Calculated properties

crystal; symmetry; functional; computed direct band gap [eV]; calculated density [g/cm3]; formation energy with respect to competing phases [meV/atom]
GeTa2O6; #15; r2SCANh; 3.36; 7.82; 28